Simulation summary

Formula  Symmetry  Functional  Remark  Energy of mixing from SbVO4 and SbTaO4 in the Cmc21 structure [meV/atom]
monoclinic Sb2TaVO8  Cm, #8  MACE-MPA-0 (machine-learned potential)  doubtful: the cell and its end members may not have kept one structure  3.260